| formula | space group | theory | shear modulus of elasticity [GPa] | E [GPa] |
|---|---|---|---|---|
| Co4Fe | No. 87 | r²SCAN | 71 | 192 |
| Na2S | No. 194 | r²SCAN | 11 | 30 |
| Rb2Pb2S3 | I213 | r²SCAN+rVV10 | 2 | 6 |
| GdBaSb | No. 129 | r²SCAN | 19.4 | 50 |